Computed values

[HSE06+BSE] HCl in Pnma, under 6 GPa: binding energy of the first direct exciton = 0.872 eV, index of refraction at 589 nm (excitons included) = 1.940
[r²SCAN] Mn4S3Se in P3m1, on the lattice of Cd4S3Se: maximum local spin moment = 4.532 μ_B
[B3LYP] C17H15NO4 in P1, biaxially strained by +2% in the (001) plane: calculated electronic band gap = 3.69 eV
[MACE-MPA-0+D3(BJ) (machine-learned potential)] InGaAl4Sb4P2 in Cm: formation enthalpy = -0.15 eV/atom
[GGA-PBEsol] TiW2Mn in P4/nmm, biaxially strained by +2.4% in the (001) plane: optical reflectivity at a wavelength of 589 nm = 60.43 %, RI at 589 nm = 4.194, RI at 193 nm = 0.989, optical constant k at λ = 193 nm = 2.980
[vdW-DF2] CrSiO3 in Pmma, collinear up-up-down state: maximum local spin moment = 3.533 μ_B, E − E(FM start) = -88.08 meV per Cr atom
[HSE] Ag4MnNiGe2S8 in Amm2: maximum local spin moment = 4.391 μ_B
[GGA-PBEsol] Al3Sc2In2N7 in I4/mmm, -0.75% biaxial strain in the (001) plane: m_e* = 0.26 mₑ
[AM05] Sr2AlNbO6 in Fm-3m, uniaxial strain ∥ [111]: +1.2%: calculated lowest direct bandgap = 2.962 eV
[HSE] CdZn3S2Se2 in Cmm2, lattice parameters set to PbZn3S2Se2 values: calculated lowest direct bandgap = 1.795 eV, hole conductivity effective mass (directional harmonic mean) = 0.401 mₑ
[MS1] PtRhCo8 in P4/m, biaxially strained by +3% in the (001) plane: electronic density of states near the Fermi level (within about 0.2 eV) = 0.678 states/eV per atom, spin polarisation near the Fermi level = -53.27 %, maximum local spin moment = 1.937 μ_B
[DFT-LDA] CdInAsS in R3m: average volume per atom = 25.7 A^3/atom
[GGA-PBEsol] MnPtPd2 in P4/mmm: lowest Γ-point phonon frequency excluding acoustic modes (imaginary reported as negative) = 132.1 1/cm
[r²SCAN] Ag5FCl4 in I4/mmm: calculated electronic band gap = 0.80 eV
[GGA-PBEsol] HfPdPb in F-43m: Hill-averaged shear modulus G_H = 53.40 GPa, modulus of elasticity (Hill average) = 140.4 GPa, single-crystal elastic constant C11 = 185.4 GPa, single-crystal elastic constant C12 = 96.96 GPa, single-crystal elastic constant C44 = 60.57 GPa
[SOGGA11] Sr2Ag2MgO2Se2 in I4/mmm: average volume per atom = 19.1 A^3/atom